DFT results

ωB97X-D3(BJ) run on gas-phase oxidative-addition pathway from IrH(PF3)3 + CH3CH2I to IrH(C2H5)I(PF3)3 finished: C···I distance for the cleaved bond in the product = 3.37 Å, MBO(C···I) for the cleaved bond in the product = 0.04, new Ir–C bond length in the product = 2.17 Å, Ir-C Mayer BO (bond formed, product) = 0.82, new Ir–I bond length in the product = 2.67 Å, Ir-I Mayer BO (bond formed, product) = 0.71